Computed values

crystal & symmetry & system & method & remark & result \\
\hline
slab model of the orthorhombic Pbcn ZrO2 (001) surface (free-standing, 8 cation layers) & - & clean slab, indexed to a 5.0 × 5.6 × 5.2 Å bulk cell & r2SCAN+rVV10 & not checked against measurements; the Pbcn crystal isn't quite a minimum; the film left that phase as it relaxed, and what it became depends on the search & mean bond length in cation layer 1 (counted from the surface, mean of both faces) 2.085 Å; mean bond length in cation layer 2 (counted from the surface, mean of both faces) 2.136 Å; mean bond length in cation layer 3 (counted from the surface, mean of both faces) 2.140 Å; mean bond length in cation layer 4 (counted from the surface, mean of both faces) 2.140 Å \\
InAs & F-43m & Ga on In's site at the intrinsic stacking fault on (111), charge 0 & r2SCAN (VASP) & not checked against measurements; no larger than its uncertainty & change in the fault energy per 1% of sites (of the In sites, estimated for a dilute random solution) 0.1 mJ/m² \\
amorphous In-Ga-Zn oxide (In:Ga:Zn = 3:1:2) & - & Zn atom (neighbours O at 2.00, 2.01 and 2.02 Å; H at 1.66 Å; nearest metal Ga at 3.06 Å; 1.66 Å from the defect) at an O vacancy holding one H (charge +1; as H on metal; the missing O was bonded to 3 In and 1 Zn; nearest metals Zn at 1.8 Å, In at 2.1 Å, In at 2.5 Å, In at 2.6 Å and Zn at 3.6 Å) & r2SCAN ΔSCF & not checked against measurements; a learned potential made the glass; without the cell's charged background, about 0.2 eV higher per unit of positive charge & core-level Zn 2p binding-energy shift (relative to its element's mean in the defect-free film) 0.16 eV \\
adatom-reconstructed clean Si(111)-2×2 & - & reaction PH3(g) → PH2* + H* (dissociative adsorption; PH2 goes to the Si rest atom and H to the Si adatom) at an adatom and the nearest rest atom (bare Si and bare Si), A = 1.54 nm² per surface cell & r2SCAN+rVV10 & the path was followed in a higher electronic state; the surface has already gained unpaired spins & zero-point correction to the activation barrier (from the adsorbed state) -0.05 eV; zero-point correction to the adsorption energy before reaction 0.10 eV \\
epsilon-TiH2 & I4/mmm & r2SCAN structure & LAK + Boltzmann transport with a constant mean free path & not checked against measurements & transverse orbital magnetoresistance Δρ/ρ (averaged over three axes, with field times mean free path at 100 T nm) 1.3 %; transverse orbital magnetoresistance Δρ/ρ (averaged over three axes, with field times mean free path at 1000 T nm) 60 %; longitudinal orbital magnetoresistance Δρ/ρ (averaged over three axes, with field times mean free path at 100 T nm) 0.68 %; longitudinal orbital magnetoresistance Δρ/ρ (averaged over three axes, with field times mean free path at 1000 T nm) 21 % \\
HCOOH(a) → HCO(a) + OH(a) on fluorine-precovered iridium (111) at 11.6 F nm⁻² & - & in-plane cell area 1.03 nm² & r2SCAN+rVV10//rev-vdW-DF2 & the same calculation in rev-vdW-DF2 missed its lab check on clean surfaces' barriers; any barrier to entering the layer is left out & energy of the transition state relative to the gas-phase reactant -1.38 eV \\
melt-quenched amorphous InGaZnO4 (quench rate 270 K/ps) & - & Ga atom (bonded to 4 O at 1.80 to 1.92 Å), pristine structure from quench run 5 & LAK on r2SCAN geometries & such values missed their lab check; a learned potential made the glass; the sign means little, as η is near 1 & quadrupole coupling C_Q of ⁷¹Ga -15.9 MHz \\
amorphous In-Ga-Zn oxide (In:Ga:Zn = 1:1:2) & - & H atom (neighbours Ga at 1.66 Å (which has 3 O), Zn at 1.70 Å (3 O); nearest O at 2.67 and 2.81 Å) at an O vacancy holding one H (charge 0; as H on metal; the missing O was bonded to 1 Ga and 2 Zn; nearest metals Ga at 1.8 Å, Zn at 2.1 Å, Zn at 2.7 Å, Zn at 2.8 Å and Zn at 3.7 Å) & r2SCAN & not checked against measurements; a learned potential made the glass; it may ionize in a larger cell; this form is never the stable one in HSE06 & isotropic ¹H hyperfine coupling 16.5 MHz; principal ¹H hyperfine value (smallest in size) 15.0 MHz; principal ¹H hyperfine value (middle in size) 15.3 MHz; principal ¹H hyperfine value (largest in size) 19.4 MHz \\
amorphous In-Ga-Zn oxide (In:Ga:Zn = 2:2:1) & - & Zn atom (bonded to 4 O at 1.88 to 2.01 Å), defect-free, quenched sample 6 & r2SCAN & such values missed their lab check; a learned potential made the glass & quadrupole coupling C_Q of ⁶⁷Zn 13.4 MHz; field-gradient asymmetry η 0.53 \\
beta-Ga2O3 & - & C in an interstitial position, charge +3, spin 1/2, about Cs symmetry, nucleus: O with 1 C at 1.35 Å and 1 Ga at 1.96 Å, 1.35 Å from the atom with the most spin & PBEsol on HSE06 geometries & this charge is never the stable one & isotropic ¹⁷O hyperfine coupling a -54.8 MHz; axial ¹⁷O hyperfine coupling b (A∥ = a + 2b) -9.97 MHz; quadrupole coupling eQVzz/h of ¹⁷O -6.78 MHz; net spin on the atom (in its Voronoi cell) 0.063 electrons \\
the gas-phase dissociation WF(NH2)⁺ → WF⁺ + NH2 & - & - & ωB97M-V//ωB97X-D3(BJ) & not checked against measurements & dissociation energy at 0 K 4.99 eV \\
P21/c ZrO2 with 6.25% of the cations replaced by Ge & - & on a (111) polar-phase template at 0% epitaxial strain, in its own energetically favored orientation, one Zr30Ge2O64 quasirandom configuration & HSE06 on r2SCAN+rVV10 geometries & not checked against measurements; the monoclinic phase is strongly distorted & energy relative to the polar Pca21 film -3.1 meV per formula unit \\